DFT results

KBaBi(10-10) slab (P6_3/mmc) | DFT (r2SCAN) | surface energy: 0.4 J/m²
Er2O2(SO4) (C2/c), (20-1) slab | DFT (r2SCAN) | surface energy: 0.8 J/m²